Crystal & Case & Functional & Remark & Result \\
\hline
the intermediate in the aqueous cleavage of the Si-N bond of Si(NH2)3-NH2 (a cluster model of silicon nitride) by NH2OH (by its O) & 3 further explicit waters, etchant at 1 mol/L, associative path; at this point: adduct & ωB97M-V/SMD//B3LYP-D4 & - & Si-N Wiberg bond order (bond to the leaving group) 0.36; intrinsic atomic orbital charge on the central Si 1.72 e; intrinsic atomic orbital charge on the leaving N -0.77 e; Si-O Wiberg bond order (new bond) 0.56 \\
β-Si$_{3}$N$_{4}$(0001) surface terminated with 6.0 NH$_{2}$ and 6.0 NH per nm² & band of the Si-N stretch of NH2 bonded to Si (mixed with the motion of the slab's own bonds; 3 modes per cell) at the reacting site before the step N-H* + Hf(OMe)4 → N-Hf(OMe)3* + MeOH, 1.5 nm² surface cell & r²SCAN+rVV10 & such values missed their lab check in r2SCAN+rVV10 & harmonic wavenumber of the band's lowest mode 825 cm-1; harmonic wavenumber of the band's highest mode 842 cm-1; harmonic wavenumber (as seen by a field normal to the surface) 842 cm-1; harmonic wavenumber (as seen by a field parallel to the surface) 833 cm-1 \\
amorphous InGaZnO$_{4}$ with a low mass density of 5.24 g cm⁻³ & In atom (bonded to 5 O; 3.47 Å from the defect) at interstitial H (charge +1; as a hydroxyl; nearest metals In at 2.6 Å, In at 2.6 Å, In at 2.9 Å, Ga at 3.1 Å and In at 3.1 Å) & DFT-r2SCAN & not checked against measurements; a learned potential made the glass; without the cell's charged background, about 0.2 eV higher per unit of positive charge; with the core hole its sign may differ & initial-state In 1s binding-energy shift (relative to its element's mean in the defect-free film) 0.60 eV; initial-state In 1s binding-energy shift (relative to the same atom without the defect) 0.10 eV \\
clean Ir(111) surface & C atom (bonded to 2 H, C and Al) of intact adsorbed AlEt3, surface coverage 0.98 nm⁻² & RPBE ΔSCF on r²SCAN+rVV10 geometries & not checked against measurements; partly dissociated, with a bond stretched by over 18% & core-level C 1s binding-energy shift (relative to C bonded to 2 H, C and Al in gaseous AlEt3, after adding the adsorbate-free surface's work function) -0.57 eV \\